DFT results

PBEsol ΔSCF on r²SCAN+rVV10 geometries predicts that a C atom (in C8H10O2Ru; bonded to O and Ru; one of 2 alike) of the adsorbed product of the step Ru(dmbd)(CO)3 → Ru(dmbd)(CO)2* + CO (dmbd = 2,3-dimethylbutadiene) on NH2/NH-terminated β-Si3N4(0001) with 6.0 NH2 nm⁻² and 6.0 NH nm⁻² (coverage 0.67 per nm²) (remark: not checked against measurements; the product may have lower forms) has a core-level C 1s binding-energy shift (relative to C bonded to O and Ru in gaseous Ru(dmbd)(CO)3) of -2.55 eV.

PBEsol on r²SCAN+rVV10 geometries gives a shorted capacitor of polar (Pca21) Hf0.5Zr0.5O2 (111) between Al(111) electrodes (6 cation planes thick, ordered alloy, fcc Al strained to fit the film, abrupt single-domain model, polarization counted from cubic fluorite) (remark: not checked against measurements) a normal component of the electric field within the film (negative if directed against the polarisation) of 0.6 MV/cm.

DFT (r2SCAN) gives an O atom (bonded to 4 In; to 3 In without the defect; 3.47 Å from the defect) at an O vacancy holding one H (charge -1; as H on metal; the missing O was bonded to 2 In and 2 Zn; nearest metals Zn at 1.8 Å, In at 2.0 Å, Zn at 2.3 Å, In at 2.7 Å and In at 3.7 Å) in amorphous In-Ga-Zn oxide (In:Ga:Zn = 5:1:6) (remark: such values missed their lab check; a learned potential made the glass; it may ionize in a larger cell; metals trap two of the electrons, and in HSE06 such forms are almost never as stable as charge +1) a nuclear quadrupole coupling constant C_Q of ¹⁷O of 2.72 MHz and an electric-field-gradient (EFG) asymmetry η of 0.79.

r²SCAN+rVV10//rev-vdW-DF2 gives the surface reaction N2(ad) → 2 N(ad) on Ir(111) with coadsorbed NH (3.9 nm⁻²) (1.03 nm² cell) (remark: the same calculation in rev-vdW-DF2 missed its lab check on clean surfaces' barriers; the barrier may be far too high, as the path may not begin at the reactant's lowest pose; counts from the reactant's rearranged layer; the top may be too high, as its layer is in a higher form than the reactant's; the search may have missed a lower arrangement of the layer) a transition-state energy relative to the gas-phase reactant of 2.32 eV and a ΔE_TS relative to the clean surface (gas-phase reference for both) of 0.52 eV.

harmonic transition-state theory on RPBE//rev-vdW-DF2 gives splitting of W(CH3)4* into co-products W(CH3)3* and CH3* on the (110) face of tungsten a base-10 logarithm of the forward reaction rate constant in s⁻¹ at 200 °C of 12.6, a base-10 logarithm of the forward reaction rate constant in s⁻¹ at 300 °C of 12.7, a base-10 logarithm of the forward reaction rate constant in s⁻¹ at 400 °C of 12.7 and a log10 of the site-normalized backward rate constant in s⁻¹ at unit coverages, 300 °C of 4.4.

DFT (LDA) predicts that P42/nmc tetragonal HfO2, Sc on 6.25% of cation sites, compensating O vacancies on 1.56% of O sites (clamped to the polar phase's (001) plane at -2% biaxial strain, in its own lowest orientation, one quasi-random Hf30Sc2O63 cell) (remark: not checked against measurements) has a shortest pseudocubic lattice parameter of 4.877 Å, an intermediate pseudocubic lattice parameter of 5.038 Å and a max(a_pc, b_pc, c_pc) of 5.071 Å.

PBEsol + Boltzmann transport with a constant mean free path gives La4C5Cl2 [C2/m] (r2SCAN structure, axes b < c < a) (remark: the same calculation in r2SCAN missed its lab check) a direction-averaged initial slope dρ_H/dB of the ordinary Hall resistivity at 295 K (negative if electron-like) of -4.52 ×10⁻¹⁰ m³/C.

DFT-PBEsol predicts that the point defect N_P in gallium phosphide (neutral) has an isotropic on-site force constant of N of 12.1 eV/Å².

harmonic transition-state theory on RPBE//rev-vdW-DF2 predicts that the surface reaction Al(C2H5)I_ads → AlI_ads + C2H5_ads on Al3Ti(110), Al termination has a base-10 logarithm of the forward reaction rate constant in s⁻¹ at 200 °C of 7.0, a base-10 logarithm of the forward reaction rate constant in s⁻¹ at 300 °C of 7.9, a base-10 logarithm of the forward reaction rate constant in s⁻¹ at 400 °C of 8.6 and a log10 of the site-normalized backward rate constant in s⁻¹ at unit coverages, 300 °C of 10.9.

optB88-vdW//r²SCAN+rVV10 gives the reaction O-H* + Ti(NMe2)4 → O-Ti(NMe2)3* + HNMe2 (Ti(NMe2)4 = tetrakis(dimethylamido)titanium) at a full inhibitor layer of aniline (bound by aniline + OH* → C6H6N* + H2O; 2.7 per nm²) on a-TiO2 with a surface OH coverage of 4.1 per nm² (1.46 nm² cell) (remark: not checked against measurements; a surface atom is drawn up, over an unknown barrier; one patch of a glass that a learned potential made) a ΔE_rxn (separated reactants → adsorbed products) of -1.82 eV and an energy of the separated products relative to the separated reactants of -0.54 eV.

DFT (r2SCAN) gives a Ga atom (bonded to 4 O at 1.82 to 1.89 Å) (the higher in coupling of 2 such) in amorphous In-Ga-Zn oxide (In:Ga:Zn = 2:2:1) (defect-free, quenched sample 1) (remark: such values missed their lab check; a learned potential made the glass) a ⁷¹Ga quadrupole coupling constant (C_Q) of 9.1 MHz and an electric-field-gradient (EFG) asymmetry η of 0.88.

PBEsol + Boltzmann transport with a constant mean free path gives D023-Ga3Zr (r2SCAN structure) (remark: not checked against measurements) a Δρ_⊥/ρ_0 (orbital, averaged over three axes, Bλ = 100 T·nm) of 1.5 %, a Δρ_⊥/ρ_0 (orbital, averaged over three axes, Bλ = 1000 T·nm) of 42 %, an orbital Δρ_∥/ρ_0 averaged over three axes at Bℓ = 100 T·nm of 0.89 % and an orbital Δρ_∥/ρ_0 averaged over three axes at Bℓ = 1000 T·nm of 23 %.